monoclinic SrGeP2 [C2/c] | r2SCAN meta-GGA | distance to the next valence band: 0.00 eV
monoclinic Ag2PO4 [P21/m] | r2SCAN meta-GGA | resistivity times mean free path along worst axis: 121 ×10⁻¹⁶ Ω m² | spin polarisation of current: -96 %
ScAg4In [P6/mmm] | r2SCAN meta-GGA | mean Bader charge (Sc): 1.59 e | mean Bader charge (Ag): -0.40 e | mean Bader charge (In): 0.01 e
Ba3Ag4Au2 [C2/m] | r2SCAN meta-GGA | mean Bader charge (Ba): 1.31 e | mean Bader charge (Ag): -0.52 e | mean Bader charge (Au): -0.93 e
tetragonal CaHfO3 [P4mm] | r2SCAN+SOC | valence spin splitting: 0.00 meV | conduction spin splitting: 0.00 meV | conduction spin splitting coefficient α: 0.09 eV Å
monoclinic C8H12N2O8Zn [P21/c] | r2SCAN+rVV10 | elastic constant (C11): 87.0 GPa | elastic constant (C12): 5.6 GPa | elastic constant (C13): 27.7 GPa | elastic constant (C22): 36.6 GPa | elastic constant (C23): 14.9 GPa | elastic constant (C33): 31.5 GPa
scheelite-type YVO4 [I41/a] | GW (G0W0 from r2SCAN) | calculated band gap: 4.80 eV; vs experiment: YVO4 (I41/amd): band gap = 3.8 eV
Ba4Mn2PtO10 [Cmce] | r2SCAN+U | electrons per atom (filled shells, Ba 5p): 5.9 | band centre from the valence band top (filled shells, Ba 5p): -11.02 eV | electrons per atom (filled shells, Mn 3d): 4.8 | band centre from the valence band top (filled shells, Mn 3d): -3.85 eV | electrons per atom (filled shells, Pt 5d): 7.6 | band centre from the valence band top (filled shells, Pt 5d): -3.74 eV
tetragonal BaY2PtO5 [P4/mbm] | r2SCAN meta-GGA | bulk over shear modulus: 2.24 | longitudinal sound speed: 5.54 km/s | transverse sound speed: 2.93 km/s | mean sound speed: 3.28 km/s | Debye temperature: 405 K | minimum lattice thermal conductivity: 1.1 W/(m K)
monoclinic Y6Sb3AsS2 [C2/m] | r2SCAN+rVV10 | elastic constant (C44): 67.7 GPa | elastic constant (C55): 67.6 GPa | elastic constant (C66): 48.4 GPa | elastic constant (C15): -19.9 GPa | elastic constant (C25): 19.9 GPa | elastic constant (C35): 0.1 GPa
tetragonal ZrMnIr2 [P4/mmm] | r2SCAN meta-GGA | sizes of spin moments (with spin-orbit coupling, Mn): 3.91 μB
monoclinic Pt3ZnSi5 [C2/c] | r2SCAN meta-GGA | elastic constant (C11): 208 GPa | elastic constant (C12): 152 GPa | elastic constant (C13): 135 GPa | elastic constant (C22): 189 GPa | elastic constant (C23): 151 GPa | elastic constant (C33): 200 GPa